Computed values

Al3B2As5 (I-4m2), point defect V_B^0, 50-atom cell, from the pure elements; DFT-r2SCAN; formation energy E_f 1.58 eV
In5Ga3As5Sb3 (Cm), point defect In_i^0, 48-atom cell, from the pure elements; PET-OMat-S (machine-learned potential); formation energy E_f 1.62 eV
LaPdMnGe2 (I-4m2), neutral Pd interstitial, 25-atom cell, from the pure elements; DFT-r2SCAN; formation energy E_f 1.70 eV
Ta3W3Mo (R3m), point defect V_Ta^0 (next to 2 Ta and 6 W), 28-atom cell, from the pure elements; DFT-PBEsol; formation energy E_f 4.10 eV
Ti2Ru3Ga (P4/mmm), point defect V_Ru^0 (next to 8 Ti), 24-atom cell, from the pure elements; DFT-r2SCAN; formation energy E_f 3.25 eV
Ge3Si7C2 (Cm), neutral Ge vacancy (next to 4 Si), 36-atom cell, from the pure elements; DFT-PBEsol; formation energy E_f 1.80 eV
CsKIn2I4 (P2/m), point defect V_In^0 (site 1 of 2), 32-atom cell, from the pure elements; DFT-HSE06 (remark: doubtful: it includes the strain energy of another functional's geometry); formation energy E_f 1.23 eV
LaTl2BiSe4 (P2/m), neutral Bi-on-Tl antisite (site 1 of 2), 32-atom cell, from the pure elements; PET-OMat-S (machine-learned potential); formation energy E_f 1.55 eV
CaYPd6 (P4/mmm), point defect V_Pd^0 (next to 2 Ca, 8 Pd and 2 Y), 32-atom cell, from the pure elements; r2SCAN+SOC (remark: doubtful: it includes the strain energy of another functional's geometry); formation energy E_f 1.24 eV
Na5HCl4 (I4/mmm), point defect F_i^0, 30-atom cell, from the pure elements; PBEsol+D3(BJ) (remark: doubtful: it includes the strain energy of another functional's geometry); formation energy E_f -0.70 eV
ZrNiAuAl (P-6m2), point defect V_Au^0, 32-atom cell, from the pure elements; r2SCAN+SOC (remark: doubtful: it includes the strain energy of another functional's geometry); formation energy E_f 2.26 eV
Sr5Ge2Sb (Fmmm), point defect Ge_Sb^0, 32-atom cell, from the pure elements; r2SCAN+SOC (remark: doubtful: it includes the strain energy of another functional's geometry); formation energy E_f 1.46 eV